First-principles data

Compound & System & Functional & Remark & Net s spin on the atom (in its PAW sphere) [electrons] & Net p spin on the atom (in its PAW sphere) [electrons] & Net d spin on the atom (in its PAW sphere) [electrons] \\
\hline
amorphous indium gallium oxide with an atomic In:Ga ratio of 3:1 & In atom (neighbours O at 2.14, 2.19, 2.21, 2.25 and 2.34 Å; nearest metal Ga at 3.04 Å; 2.11 Å from the defect) at an O vacancy (charge +1; the missing O was bonded to 1 In and 2 Ga; nearest metals Ga at 1.7 Å, In at 2.1 Å, Ga at 2.4 Å, Ga at 2.7 Å and Ga at 3.5 Å) & LAK on r2SCAN geometries & a learned potential made the glass; this form is never the stable one in HSE06 & 0.042 & 0.041 & 0.009 \\